B1 Ga1 N2 [P3m1] by DFT-HSE06 → average volume per atom 9 Å^3/atom